Calculated properties

We ran r2SCAN+rVV10 on C₆H₄N₆O₈Pb₃ [C2/c, monoclinic] and found that its electron band mass is 1.40 mₑ. We ran DFT-r2SCAN on CrNiB₃ [Cmcm, orthorhombic] and found that its maximum integrated spin magnetization within an atomic sphere is 1.75 μ_B. We ran r2SCAN+SOC on Tl₂YInBr₆ [R3, rhombohedral] and found that its valence-band spin splitting Δv is 0.00 meV and its conduction-electron spin splitting is 150 meV. We ran DFT-r2SCAN on La₃Au₂Zn₂Si₄ [Immm, orthorhombic] and found that its total DOS at the Fermi energy calculated with SOC is 0.42 per eV per atom. We ran DFT-r2SCAN on La(BF₄)₃ [P6₃/m, hexagonal] and found that its modulus of rigidity is 10.1 GPa, its E-modulus is 26.0 GPa, its transverse contraction ratio is 0.29, its volumetric mass density is 3.13 g/cm3, its bulk modulus of elasticity is 17.2 GPa and its universal anisotropy index A^U is 3.3. When Ba₂Pd₃Zn [Pmm2, orthorhombic] is calculated with DFT-r2SCAN, the imaginary part of the interband dielectric function at 0.5 eV is 16, the imaginary part of the interband dielectric function at 0.75 eV is 14, the imaginary part of the interband dielectric function at 1 eV is 15, the imaginary part of the interband dielectric function at 1.25 eV is 12, the imaginary part of the interband dielectric function at 1.5 eV is 12 and the imaginary part of the interband dielectric function at 2 eV is 13. When Sc2NbRu3 [Cmmm] is calculated with DFT-r2SCAN, the modulus of rigidity is 91.8 GPa, the E-modulus is 236 GPa, the transverse contraction ratio is 0.29, the volumetric mass density is 8.35 g/cm3, the bulk modulus of elasticity is 183 GPa and the universal anisotropy index A^U is 0.33. When NiPt₈Ga₂ [C2/m, monoclinic] is calculated with DFT-r2SCAN, the E_f is -0.3 eV atom⁻¹.